Calculated properties

compound, system, method, remark, stable charge state at the VBM of amorphous InGaZn4O7 [e], stable charge state at the CBM of amorphous InGaZn4O7 [e]
an O vacancy with added N near the interface of amorphous HfO2 on amorphous InGaZn4O7, 0.2 Å into the amorphous HfO2 from interface 1, r²SCAN, one site in one model; shallow levels aren't counted; the passivant doesn't stay bonded at the defect; a nearby site is lower; a lower state of another sort isn't counted; includes a wider rearrangement of the stack; a more oxidized form may be more stable, 5, 2